Computed values

* ZnPVO5 (#15), neutral P-on-vanadium antisite, periodic cell with 32 atoms: DFT (PBEsol) density of states within about 0.4 eV of the Fermi energy 0.199 states/eV per atom, spin polarization ratio near the Fermi energy 99.95 %, net spin magnetic moment per cell 6 Bohr magnetons, max. atomic spin moment ms 1.625 Bohr magnetons